Computed values

Cu5Al2Si [I4/mmm], (100) surface, 7.5 Å film by DFT (r2SCAN) (remark: doubtful: the cells may differ in a second way, such as a distortion that only some of them made, so their differences needn't come from the stated change) → surface energy 1.3 J/m2
TiSn$_2$Pt$_2$Se$_{10}$ [P3m1, #156], substitutional Nb impurity at the Pt site (Nb$_{\mathrm{Pt}}$) (site 1 of 2), 1 in 6 by DFT (r2SCAN) (remark: doubtful: it includes the strain energy of another functional's geometry) → substitution energy -0.7 eV
Hf$_2$TiVTe$_8$ [C2/m, #12] by HSE06+D3(BJ) → largest spin moment on one atom 1.920 μB
VAgAl$_2$ [P4/mmm, #123], neutral Ag on the vanadium site (Ag$_{\mathrm{V}}$), 32-atom cell by OFR2 → density of states within about 0.4 eV of the Fermi level 0.430 states/eV per atom
RbScTl2Cl6 [R3] by hybrid DFT (HSE06) → calculated widest gap near the Fermi level 4.860 eV, calculated gap between filled and empty levels 4.860 eV
ordered Ga$_{0.25}$Al$_{0.75}$P$_{0.5}$As$_{0.5}$ [P3m1, #156], (11$\bar{2}$0) slab, 7.9 Å film by hybrid DFT (HSE06) → surface energy 0.8 J/m2
Ti4NbCN4 [R-3m], P substituting for N (next to 6 Ti), 25% P by DFT (r2SCAN) → lattice constant a 3.100 Å, lattice constant c 39.50 Å, mean distance from the doped site to its 6 nearest neighbours 2.523 Å, change in volume per atom 11.15 %
CaSn$_2$O$_3$ [Pnma, #62] by MS0 → hole mass (harmonic mean over directions) 1.112 m_e
Ba$_3$Mg$_6$CuAg$_2$In$_3$ [Fmm2, #42] by DFT (LDA) (remark: doubtful: it includes the strain energy of another functional's geometry) → formation energy -0.2 eV/atom
La$_2$NiAu$_2$ [C2/m, #12], (010) slab, 8.0 Å film by DFT (r2SCAN) → work function 3.2 eV
Ti3Nb2C4 [C2/m], Si substituting for C (next to 1 Nb and 5 Ti), 1 in 12 by DFT (r2SCAN) → density of states within about 0.4 eV of the Fermi level 0.358 states/eV per atom
YBiO$_2$I$_2$ [P4mm, #99], neutral I on the Bi site (I$_{\mathrm{Bi}}$), 24-atom cell, from the pure elements by MACE-MPA-0+D3(BJ) (machine-learned potential) → formation energy 3.3 eV